Calculated properties

| Compound | System | Functional | Remark | Absolute IR intensity A per cell (E-field perpendicular to the surface) [km/mol] |
|---|---|---|---|---|
| bare α-quartz SiO2(0001), closed by siloxane bridges | band of the rock of CH3 bonded to N (the 2nd highest in wavenumber of 4 such; one mode per cell) at the reacting site after the step SiMe3(NMe2) → SiMe3* + NMe2*, 1.4 nm² cell | rev-vdW-DF2 | not checked against measurements; the product may have lower forms | 0.7 |